First-principles data

[dielectric-dependent range-separated hybrid r2SCAN] O interstitial inside the layer of free-standing monolayer 2H-MoS2 (remark: a charge is only barely stable): preferred charge state when the Fermi level lies at the middle of the band gap = 0.00 e, largest stable q (signed) = 1 e, lowest stable charge state = -1 e
[LAK on r2SCAN geometries] tungsten-doped In2O3 (Ia-3) containing 9.5×10²⁰ cm⁻³ of substitutional W_In (3.12% of that sublattice), ordered array of neutral impurities, 6 nearest-neighbor O, pure host's r2SCAN lattice, local symmetry 2, spin-orbit coupling neglected (remark: the same calculation in HSE06 missed its lab check; another form is close in energy, and other methods may prefer it): BM shift (undoped host, RBA, same electron density n) = 1.184 eV, optical effective mass m*_opt from rigidly filling the undoped host's conduction band with as many electrons = 0.392 m_0, unscreened free-carrier plasma energy from rigid filling of the undoped host's conduction bands to the same electron concentration = 1.83 eV
[RPBE on r2SCAN+rVV10 geometries] shorted MIM structure with rhodium-terminated RhAl(001) plates and a (001)-oriented P4mm PbTiO3 insulator, 16 cation planes thick, ending in TiO2 below and PbO above, CsCl-type RhAl strained to fit the film, abrupt single-domain model, at the bottom electrode (remark: the same calculation in r2SCAN+rVV10 missed its lab check; the electrode is strained by up to 7.8%; carriers spilled into the film in r2SCAN+rVV10, so barriers and fields reflect a pinned band edge, not the interface; includes any change in the interface's bonding): change in electron Schottky barrier height on polarization reversal (P away from minus toward the electrode) = 1.19 eV
[HSE06 (relaxed in HSE06)] interstitial Cl in amorphous InGaZnO4 of low density (5.53 g/cm³), at a site where it rests at charge -1 as a chloride ion, with Cl bonded to Zn at 2.24 Å, Zn at 2.36 Å, Fermi level at the conduction band minimum, against ½Cl2 (remark: a learned potential made the glass; not checked against measurements; one site in one model): formation energy of the defect in the -1 charge state = -1.31 eV
[DFT (r2SCAN)] Σ57(871)[-111] STGB in bcc Ta (remark: may depend on the cell's size): r_max of interstitial sites (site centre to nearest nucleus) = 2.04 Å
[PBE0-D3(BJ)/SMD//B3LYP-D4] the aqueous cleavage of the Zr-O bond of Zr(OH)3-OZr(OH)3 (a cluster model of ZrO2) by H3PO4, 3 further explicit waters, etchant at 1 mol/L, a path on which the metal first binds the new group (remark: this method missed its lab check; includes the metal's uptake of water; the metal may hold too few waters; forms with a further bridge, which can be much lower, were left out): complexation free energy at 25 °C (reactant complex minus separated reactants) = -72.5 kJ/mol, ΔG of TS1 for Zr-O bond formation at 25 °C with respect to the separate reactants = -63.5 kJ/mol, ΔG for forming the first intermediate, with the bond unbroken and a new non-water ligand on the metal, from the separate reactants at 25 °C = -99.0 kJ/mol, G_rel(TS2) at 25 °C (Zr–O bond making, isolated reactants = 0) = -69.8 kJ/mol, Gibbs energy of the 2nd intermediate with respect to the infinitely separated reactants at 25 °C (bond retained, new group other than water coordinated to the metal) = -103.5 kJ/mol, Gibbs free energy change at 25 °C from the separated reactants to the third transition state (2 H transfers) = -62.4 kJ/mol
[HSE06 on r2SCAN geometries] amorphous Ga2O3, O atom (bonded to 4 Ga; to 3 Ga without the defect; 3.86 Å from the defect) at an O vacancy (charge +2; the missing O was bonded to 3 Ga; nearest metals Ga at 1.7 Å, Ga at 2.0 Å, Ga at 2.0 Å, Ga at 3.0 Å and Ga at 3.5 Å) (remark: such values missed their lab check; a learned potential made the glass; includes a lasting rearrangement of the glass): C_Q(¹⁷O) = -3.24 MHz
[r2SCAN+rVV10] H/Si(110) (H-capped everywhere but the reacting site), band of the bend of SiH bonded to three Si (4 modes per cell) at the reacting site after the step SiH2Cl2(g) → SiH2Cl* + Cl* (at two bonded surface atoms (bare Ge and bare Ge)), A_cell = 1.3 nm² (remark: the product may have lower forms): harmonic wave number of the lowest-energy mode in the band = 608 cm⁻¹, position of the band's highest-lying mode in the harmonic approximation = 641 cm⁻¹
[B3LYP-D4/C-PCM with no outer waters] aqueous [NiCl3(H2O)3]⁻, octahedral, triplet: harmonic frequency of the highest-energy normal mode = 3773 cm⁻¹
[r2SCAN with HSE06 band edges] cubic BAs, H at an interstitial site (remark: not checked against measurements): upper limit of the stable charge-state range = 1 e, minimum stable charge state = -1 e
[DFT (r2SCAN)] tetragonal MoSi2(110)/TiN(111) CSL heterointerface (Ti-terminated TiN) with interstitial C, 0.71 nm² of interface per solute atom, surface cell ratio 4:9, relative rotation 0.1°, residual TiN strain 0.9% / 0.6% (remark: not checked against measurements; an idealized interface, with no sites tried inside the TiN; the conductor would break within itself first): surface segregation energy of an interstitial solute from bulk MoSi2 onto the TiN fracture surface (< 0 when bound) = -4.56 eV
[r2SCAN ΔSCF on r2SCAN+rVV10 geometries] α-cristobalite SiO2(101) with 4.9 single silanols per nm², C atom (in C8H11O2Si; bonded to 2 C and Si) of the adsorbed product of the step O-H* + SiPh(OMe)3 → O-SiPh(OMe)2* + MeOH, coverage 0.61 per nm² (remark: its lab check passed, but had no case like this; the product may have lower forms): C 1s BE (vs. E_vac of the adsorbate-free surface, one-point calibration to experiment) = 289.90 eV
[r2SCAN+rVV10] free-standing α-Al2O3(0001) slab (corundum, R-3c) with 7 cation layers, indexed on a 4.8 × 4.8 × 13.0 Å cell, 2×2 cell, bare, doped with 1 Y for Al per 78 Å² cell, dopants in the second cation layer (remark: not checked against measurements): avg. effective CN of Y = 6.0, average nearest-neighbor bond length of Y = 2.157 Å, average atoms-in-molecules (AIM) charge on yttrium = 2.19 e, mean change in the vectors of bonds distant from the dopant sites = 0.00 Å
[optB88-vdW//r2SCAN+rVV10] bare Ru(0001), TiBr4 adsorbed, 1.01 nm² cell (remark: not checked against measurements; the adsorbed molecule has a nearly broken bond): adsorption energy for molecular (undissociated) adsorption, negative if favourable = -3.64 eV
[HISS] missing O atom with 2 H atoms added, near the boundary of amorphous Al2O3 on amorphous InGaZn4O7, 6.4 Å from interface 1 on the amorphous InGaZn4O7 side (remark: one site in one model; a lower structure may be missing; the passivant doesn't stay bonded at the defect; includes a wider rearrangement of the stack; not checked against measurements): passivation energy gain relative to 2 free H atoms (positive = bound), for the Fermi level at EV in a-InGaZn4O7 = 11.38 eV, energy required to remove 2 H as free atoms, with EF at the mid-gap of amorphous InGaZn4O7 = 7.99 eV
[HSE06 + Boltzmann transport with a constant mean free path] Zr5Sn3Se (P63/mcm), r2SCAN structure (remark: the same calculation in r2SCAN missed its lab check; the mean Hall coefficient's sign depends on the scattering that is assumed; so anisotropic that a polycrystal's value can lie far from the mean): ordinary RH (B ∥ a, B → 0, 295 K) = 3.59 ×10⁻¹⁰ m³/C, RH (ordinary, B → 0, B ∥ c, T = 295 K, negative if electron-like) = -11.0 ×10⁻¹⁰ m³/C, ordinary Hall coefficient R0 in the weak-field limit at 295 K, averaged over directions (negative for electron-like carriers) = -1.28 ×10⁻¹⁰ m³/C
[r2SCAN on HSE06 geometries] monoclinic HfO2 (P21/c, No. 14), O vacancy, charge +1, spin 1/2, on the O site with 3 Hf at a mean 2.08 Å, about C1 symmetry, nucleus: Hf with 7 O at 2.04 to 2.24 Å, 6.25 Å from the atom with the most spin: integrated spin magnetization in the atom's Voronoi volume = 0.004 electrons
[r2SCAN + SOC] Bi7Cu4S12 (C2/m, No. 12), r2SCAN-relaxed structure, b < c < a: resistivity scaling figure of merit ρλ (constant-λ approximation, from orientation-averaged σ) = 93.9 ×10⁻¹⁶ Ω m²
[binary-encounter-Bethe (BEB) theory on Hartree-Fock orbitals with an ωB97M-V threshold] gaseous AuMe(CO), name: carbonyl(methyl)gold (remark: not checked against measurements; Hartree-Fock's electronic state may differ from DFT's): electron-impact total ionization cross section (TICS) at 70 eV = 11.0 Å², electron-impact total ionization cross section (TICS) at 100 eV = 11.0 Å², electron-impact total ionization cross section (TICS) at 200 eV = 9.09 Å², electron-impact total ionization cross section (TICS) at 500 eV = 5.55 Å², electron-impact total ionization cross section (TICS) at 1000 eV = 3.42 Å²
[HSE06-D3(BJ)//r2SCAN+rVV10] α-Al2O3(0001), hydroxylated, 15.3 bridging OH groups/nm², reaction O-H* + Hf(MeCp)2Me(OMe) → O-Hf(MeCp)2(OMe)* + CH4 (first ligand exchange), lateral cell area of 1.37 nm² (remark: r2SCAN+rVV10 missed its lab check on barriers): activation barrier from the adsorbed state = 1.87 eV, apparent barrier referenced to separated reactants = 0.74 eV, Ea,rev (from adsorbed products) = 2.33 eV, overall energy barrier including desorption (largest rise from any state to a later one) = 1.87 eV
[DFT (PBEsol)] polar orthorhombic (Pca21) HfO2 with Y on 3.12% of the cation sites and F on 1.56% of the anion sites, stress-free, one quasi-random Hf31YO63F cell, uniform polarization reversal with oxygen crossing the cation planes, through Pbcm (remark: the same calculation in r2SCAN+rVV10 missed its lab check; real films switch at far lower fields): intrinsic coercive field from the maximum slope of the switching path, forward = 17.7 MV/cm, intrinsic coercive field for backward switching, from the steepest slope of the energy path = 17.6 MV/cm
[PBE0-D3(BJ)] gas-phase reaction SiH(NMe2)3 → SiH2(NMe2)2 + MeN=CH2 (remark: not checked against measurements): enthalpy of reaction at 298 K = 172.3 kJ/mol, entropy of reaction, ΔS_rxn (T = 298 K, P = 1 bar) = 179 J/(mol K)
[DFT (r2SCAN)] MoSi2 (I4/mmm, No. 139), Mg_Mo at the (110) stacking fault, displacement vector 1/4[1-11]: net atomic charge of Mg from Bader analysis, site nearest the fault plane = 1.63 e, nearest-neighbour distance of Mg at the site closest to the fault plane = 2.598 Å, magnesium Bader net charge away from the fault (bulk-like site) = 1.63 e, distance between Mg and its closest neighboring atom, far from the fault = 2.659 Å, defect relaxation volume away from the fault, in the bulk-like region = 5.5 Å³
[scalar-relativistic LDA] an isolated pair of neutral Kr and Ir atoms, lowest electronic state found, relative to the separate atoms (remark: not checked against measurements): energy relative to the separated atoms at R = 0.8 Å = 584.9 eV, energy relative to the separated atoms at R = 0.9 Å = 359.3 eV, energy relative to the separated atoms at R = 1 Å = 223.1 eV